r²SCAN predicts that the (21-31) facet of rhombohedral MoFe3Al6Si2 (molybdenum iron aluminum silicide) (space group R-3m) has a surface energy of 1.6 J/m2.
r²SCAN predicts that the (210) surface of Ba2Ge (space group Pnma) has a surface energy of 0.5 J/m2.
r²SCAN predicts that the (11-21) facet of hexagonal NbBeB (niobium beryllium boride) (space group P-6m2) has a surface energy of 3.6 J/m2.
r²SCAN predicts that the (0001) surface of Ca2Ni7 (space group R-3m) has a surface energy of 1.2 J/m2.
r²SCAN gives the (10-13) facet of hexagonal CuReN2 (copper rhenium nitride) (space group P6_3/mmc) a surface energy of 2.5 J/m2.
r²SCAN gives the (10-10) facet of hexagonal ScNi3H (scandium nickel hydride) (space group P6_3/mmc) (non-spin-polarized) a surface energy of 1.9 J/m2.
r²SCAN predicts that the (10-17) facet of rhombohedral InMo3F12 (indium molybdenum fluoride) (space group R-3) (remark: may be polar) has a surface energy of 0.9 J/m2.
r²SCAN+rVV10 gives the (100) facet of tetragonal Na2HgTe2 (sodium mercury telluride) (space group I-42d) a surface energy of 0.3 J/m2.
r²SCAN+U predicts that the (101) facet of monoclinic La2CuNiO5 (lanthanum copper nickel oxide) (space group C2/c) has a surface energy of 1.0 J/m2.
r²SCAN gives the (100) surface of Sc3ZrGeAs3 (space group Pm-3m) a surface energy of 0.8 J/m2.
r²SCAN gives the (001) surface of Nb5MoBiSb (space group Pmm2) a surface energy of 2.0 J/m2.
r²SCAN gives the (010) surface of Rb2SiP2 (space group Ibam) a surface energy of 0.2 J/m2.